DFT results

## europium ruthenium arsenide EuRu2As2, thin (101)-oriented layer, about 8 Å thick
HSE06 results
calculated VBM–CBM gap: 0.00 eV